* Ti₃SeS (space group Cmcm, no. 63): PET-OMat-S (machine-learned potential) formation energy per atom -1.01 eV per atom
* wurtzite aluminum arsenide, -1.2% [0001] uniaxial strain: PET-MAD-S 1.6 (machine-learned potential) strain energy per atom 1.493 meV atom⁻¹, uniaxial stress (tension positive) -1.695 GPa
* Ag₂CaSiS₃Se (space group P1, no. 1): PET-OMAD-S (machine-learned potential) formation energy per atom -0.80 eV per atom
* cesium potassium oxide (CsKO) (space group R3m, no. 160): DFT (PBEsol) (remark: without LO-TO splitting) highest Γ-point phonon frequency 272 1/cm
* hafnium niobium vanadium nitride (HfNbVN₃) (space group P312, no. 149): DFT (r2SCAN) D_calc 9.324 g cm⁻³, mean nearest-neighbor separation 2.213 Å, cell parameter a 5.205 Å, c-axis lattice parameter 5.532 Å, avg. NN distance at the V site (6 neighbors) 2.216 Å
* Sc₂HfIr₂ intermetallic (space group P3̄m1, no. 164): DFT (PBEsol) lowest optical phonon frequency at Γ (imaginary shown as negative) 122.2 1/cm, basal-plane resistivity due to electron-phonon scattering at 300 K 16.17 micro-ohm cm, phonon-limited electrical resistivity ρc at 300 K 13.70 micro-ohm cm, dimensionless electron–phonon coupling λel-ph 0.267, conduction-electron mean free path at 300 K 9.648 nm
* ZnHgSSe (space group P3m1, no. 156), biaxially strained by +3% in the (0001) plane: PET-MAD-S 1.6+D3(BJ) (machine-learned potential) strain energy per atom 11.92 meV atom⁻¹, average in-plane stress (tensile positive) 2.581 GPa
* B₂NP (space group Pmc2₁, no. 26), -3.6% (100) biaxial strain, out-of-plane dimension fixed: GAM strain energy per atom 48.50 meV atom⁻¹, average in-plane stress (tensile positive) -26.09 GPa